Simulation summary

r²SCAN gives intermetallic BaZn₂Bi₂ in I4/mmm a mean density of states in a window of roughly ±0.2 eV centred on EF of 0.252 states/eV per atom.
r²SCAN gives the (110) facet of scandium platinum silicide ScPt₂Si in Cmcm (thickness t = 3.4 Å) (remark: doubtful) a mean density of states in a window of roughly ±0.2 eV centred on EF of 0.388 states/eV per atom.